rSCAN run on molybdenum disulfide, 2D slab, bilayer, parallel stacking, S over S finished: electron affinity = 4.28 eV
r2SCAN+rVV10 run on WS2, sheet, two layers, parallel, S over S finished: electron affinity = 3.95 eV